Calculated properties

compound, symmetry, case, observed, functional, remark, result
"GaN:Li,Zr (2.08 and 4.17 cat%, respectively), layered hexagonal structure with the layers fixed flat", -, "stress-free, one quasi-random Ga45Zr2LiN48 cell", -, r²SCAN, not checked against measurements, a-axis lattice constant 3.321 Å; cell parameter c 4.748 Å
"wurtzite Al0.75Sc0.25N with substitutional Be on 6.25% of cations, charge-compensated by N vacancies on 2.08% of the N sublattice", -, "stress-free, one quasi-random Al33Sc12Be3N47 cell", -, r2SCAN+rVV10, not checked against measurements, a-axis lattice constant 3.214 Å; cell parameter c 5.001 Å
"GaN, layered hexagonal, buckling suppressed by constraint, Sc dopant on 25% of cation sites", -, "clamped to the wurtzite phase's (0001) plane at -3% biaxial strain, one quasi-random Ga36Sc12N48 cell", -, PBEsol, not checked against measurements, a-axis lattice constant 3.170 Å; cell parameter c 5.521 Å
wurtzite GaN with Ca on 12.5% of the cation sites and Si on 12.5% of the cation sites, -, "stress-free, one quasi-random Ga36Ca6Si6N48 cell", -, HSE06, not checked against measurements, a-axis lattice constant 3.227 Å; cell parameter c 5.207 Å
polar Pca2₁ phase of HfO2 with 18.8 cat.% Ga and compensating vacancies on 4.69% of O sites, -, "stress-free, one quasi-random Hf26Ga6O61 cell", -, PBEsol, not checked against measurements, a-axis lattice constant 5.203 Å; unit-cell edge b 4.993 Å; cell parameter c 5.038 Å
wurtzite AlN with Zn on 8.33% of the cation sites and Zr on 8.33% of the cation sites, -, "(0001) film at 0% biaxial strain, one quasi-random Al40Zn4Zr4N48 cell", -, LDA, not checked against measurements, a-axis lattice constant 3.147 Å; cell parameter c 4.974 Å
cubic zinc-blende AlN with 25% of the cations substituted by Mg and 12.5% by Ta, -, "stress-free, one quasi-random Al30Mg12Ta6N48 cell", -, PBEsol, not checked against measurements, a-axis lattice constant 4.514 Å
Na, Im-3m, -, a = 4.25 Å, r²SCAN, -, cell parameter a 4.222 Å